DFT results

When LaNbN2S in P4mm (gap: HSE06, wavelength: 589, thickness: 500) is calculated with PBE with independent particles and HSE06's gap, at 589 nm (remark: on HSE06's gap), the n(589 nm) is 3.63 and the birefringence at 589 nm is 0.678.
We ran r²SCAN with independent particles and r²SCAN's gap, at 589 nm on Tl2Bi2MgTe5 in P3m1 (gap: own, wavelength: 589, thickness: 500) and found that its n(589 nm) is 6.09 and its birefringence at 589 nm is 0.307.
When Cd4P2Se in P42/nmc (gap: HSE06, wavelength: 589, thickness: 500) is calculated with r²SCAN with independent particles and HSE06's gap, at 589 nm, the n(589 nm) is 3.67 and the birefringence at 589 nm is 0.240.
We ran r²SCAN with independent particles and r²SCAN's gap, at 589 nm on HgGaAsS in R3m (gap: own, wavelength: 589, thickness: 500) and found that its n(589 nm) is 3.58 and its birefringence at 589 nm is 0.199.
We ran r²SCAN with independent particles and HSE06's gap, at 589 nm on NaTiON in Pmmn (gap: HSE06, wavelength: 589, thickness: 500) and found that its n(589 nm) is 2.38 and its birefringence at 589 nm is 0.782.
We ran r²SCAN with independent particles and HSE06's gap, at 589 nm on ThHfO4 in C2/c and found that its n(589 nm) is 2.05.
When KNbO2 in P63/mmc (gap: HSE06, wavelength: 589, thickness: 500) is calculated with r²SCAN with independent particles and HSE06's gap, at 589 nm, the n(589 nm) is 3.17 and the birefringence at 589 nm is 1.381.
We ran r²SCAN with independent particles and HSE06's gap, at 589 nm on zircon-type LuVO4 in I41/amd and found that its n(589 nm) is 2.13.
When Sr2NbN3 in Cmc21 (gap: HSE06, wavelength: 589, thickness: 500) is calculated with PBE with independent particles and HSE06's gap, at 589 nm, the n(589 nm) is 2.46 and the birefringence at 589 nm is 0.093.
We ran r²SCAN+rVV10 with independent particles and HSE06's gap, at 589 nm on rock salt AgCl in Fm-3m (gap: HSE06, wavelength: 589, thickness: 500) and found that its n(589 nm) is 2.15 and its birefringence at 589 nm is 0.000. Experiment gives it a refractive index of 2.071 (chlorargyrite, at 589 nm).
We ran r²SCAN with independent particles and HSE06's gap, at 589 nm on ScAcO3 in R-3c and found that its n(589 nm) is 2.08.